Calculated properties

We ran the spin-polarised Bethe-Salpeter equation (on G0W0's levels from HSE06) on trigonal Ba₂TcSi₇O₁₈ (space group #143) and found that its lowest d-d exciton energy (BSE) is 3.37 eV.
When Pb2DyTaO6 (space group P21/c) (temperature: 300) is calculated with Boltzmann equation in r2SCAN, the average lattice thermal conductivity at 300 K from the Boltzmann transport equation with r2SCAN is 1.06 W/m·K, the 300 K lattice thermal conductivity (LTC) in the lowest-κ direction from r2SCAN Boltzmann transport calculations is 0.91 W/m·K, the lattice thermal conductivity anisotropy ratio κ_max/κ_min at 300 K (BTE, r2SCAN) is 1.32, the average frequency-normalised phonon broadening at 300 K at the r2SCAN level is 7.4 % and the proportion of the phonon thermal conductivity due to interband tunnelling at 300 K in r2SCAN is 56 %.
We ran DFT (r2SCAN) on orthorhombic Ge₄MoReN₈ (space group #51) and found that its shear modulus is 68 GPa and its Young's modulus is 167 GPa.
When triclinic KBa₂CaHf₃TaO₁₂ (space group #1) is calculated with hybrid DFT (HSE06), the computed min. direct gap is 4.50 eV.
We ran r2SCAN+U on tetragonal Ag₂BiNi₂(AsO₄)₃ (space group #142) and found that its shear modulus is 46 GPa and its Young's modulus is 124 GPa.
We ran DFT (r2SCAN) on orthorhombic Y₂WN₄ (space group #62) and found that its heat of formation is -1.50 eV per atom.
When K6Mg3As4S16 (space group I-43d) is calculated with hybrid DFT (HSE06), the total magnetic moment per atom is 0.00 μB per atom.
When rhombohedral Ba₂La₂TiNb₂O₁₂ (space group #148) is calculated with r2SCAN with the gap of HSE06, with independent particles, the extinction coefficient κ of the film at a wavelength of 193 nm is 0.88 and the optical constant n of the film at a wavelength of 193 nm is 2.76.